{"compound": "Ru(0001), with a quarter layer of O in hcp hollows (2×2)", "system": "F atom (bonded to 3 Ru of the surface) of reacted SF4 (split into F3S (on Ru) and F (on Ru)), coverage 0.99 per nm²", "method": "r2SCAN+rVV10", "remark": "other products may be lower", "shortest bond length F-Ru (to the surface) [Å]": 2.19, "longest bond length F-Ru (to the surface) [Å]": 2.28, "height above the adsorbate-free surface's top heavy atom [Å]": 0.5}